DFT results

Crystal	System	Theory	Remark	E_final − E_initial (relaxed slab + outgoing species at rest vs. untouched slab + free projectile) [eV]
dimerized Si(100) (2×1) with a single Cl chemisorbed on every dimer atom	one impact of a neutral 50 eV Xe atom, incident along the normal, aimed at a point 0.1 Å from the highest Si atom, on a line that passes 0.75 Å from Cl 1.9 Å above the top and 0.10 Å from Si at the top, slab at 0 K	PBEsol on r2SCAN geometries	not checked against measurements; a longer run might end differently; not converged with the k-mesh; one trajectory, not a mean	6.76
rearranged a-Si3N4 + F + NH system	one impact of a neutral 50 eV Ar atom, incident at 75° from the normal, on a line that passes 0.80 Å from H 0.7 Å above the top and 1.53 Å from N at the top, slab at 0 K	PBEsol on r2SCAN geometries	not checked against measurements; a longer run might end differently; one trajectory, not a mean; a learned potential made the glass	2.56